| Compound | Theory | Remark | E<sub>b</sub>(top→bottom) through the sheet, referenced to the landing site [eV] | Through-layer migration barrier for an atom landing on the lower face, relative to its landing site [eV] |
|---|---|---|---|---|
| one Au atom on a free-standing trigonal-prismatic (1H) WSe<sub>2</sub> monolayer missing two adjacent Se atoms from its upper face | HSE06+rVV10 on r2SCAN+rVV10 geometries | not checked against measurements | 4.76 | 2.28 |